Computed values

Q: What does DFT (r2SCAN) give for Sc on Hf's site next to Ta on Hf's site in HfO2 [Pca21]?
A: The trap level Et − Ev (1+/0) is -0.06 eV, the trap level Et − Ev (0/1-) is 4.11 eV and the trap level Et − Ev (1-/2-) is 4.51 eV.

Q: What does r²SCAN with HSE06 band edges give for interstitial H in orthorhombic B₄Mg [Pnma] (remark: further charges may be stable)?
A: The trap level Et − Ev (1+/1-) is 0.34 eV and the trap depth Ec − Et (1+/1-) is 0.33 eV.